First-principles data

[DFT-r2SCAN] Ga2PdCo2IrMn2 [P-4m2], ε_biax = +2.4% in the (001) plane, all other strains zero (remark: doubtful): energy relative to the unstrained cell = 16.41 meV/atom
[DFT-r2SCAN] Ga2In [I4/mmm], under biaxial strain of +1% in the (001) plane (remark: doubtful: the k-mesh, or the interpolation on it, may be too coarse): energy relative to the unstrained cell = 1.718 meV/atom, mean in-plane stress, positive in tension = 1.032 GPa
[BEEF-vdW] Ge6Se5Te [C2/m], uniaxial [010] strain of +1%, laterally clamped: energy relative to the unstrained cell = 0.622 meV/atom, uniaxial stress, positive in tension = 0.860 GPa
[DFT-PBEsol] rock-salt yttrium nitride, under biaxial strain of -0.8% in the (110) plane: energy relative to the unstrained cell = 2.250 meV/atom, mean in-plane stress, positive in tension = -3.129 GPa
[PET-MAD-S 1.6 (machine-learned potential)] gamma-trititanium pentoxide, [100] axis strained uniaxially by -3.6%: energy relative to the unstrained cell = 5.369 meV/atom, uniaxial stress, positive in tension = -4.417 GPa
[DFT-r2SCAN] Sn3Si3N8 [C2], [001] axis strained uniaxially by +1%: energy relative to the unstrained cell = 0.555 meV/atom, uniaxial stress, positive in tension = 1.585 GPa
[MACE-MPA-0 (machine-learned potential)] AlB2-type tantalum diboride [P6/mmm], under biaxial strain of +3% in the (10-10) plane: energy relative to the unstrained cell = 25.48 meV/atom, mean in-plane stress, positive in tension = 13.95 GPa
[DFT-r2SCAN] cubic copper nitride, under biaxial strain of -1.6% in the (110) plane: energy relative to the unstrained cell = 3.886 meV/atom, mean in-plane stress, positive in tension = -2.915 GPa
[DFT-PBEsol] Al2B6N5P3 [P3m1], [1-100] axis strained uniaxially by -1%: energy relative to the unstrained cell = 0.962 meV/atom, uniaxial stress, positive in tension = -3.366 GPa
[DFT-PBEsol] Fe2Sb3 [R-3c], under biaxial strain of +1.5% in the (0001) plane: energy relative to the unstrained cell = 3.935 meV/atom, mean in-plane stress, positive in tension = 2.231 GPa
[PET-OMat-S (machine-learned potential)] FeZn2Al6 [P-62m], +1% biaxial strain in the (0001) plane, other dimensions held: energy relative to the unstrained cell = 1.964 meV/atom, mean in-plane stress, positive in tension = 2.026 GPa
[rigid-ion Morse (force field)] θ-alumina, uniaxial [100] strain of +3.6%, laterally clamped: energy relative to the unstrained cell = 9.870 meV/atom, uniaxial stress, positive in tension = 9.688 GPa